Computed values

| Formula | Space group | System | Functional | Remark | Transition level above valence band (+2/0) [eV] | Transition level below conduction band (+2/0) [eV] |
|---|---|---|---|---|---|---|
| Cu2MgSiTeSe3 | Cm | missing Se atom (V_Se), site at 0.89 0 0.74, multiplicity 2, Wyckoff letter a | r2SCAN with HSE06 band edges | further charges may be stable | 0.31 | 1.46 |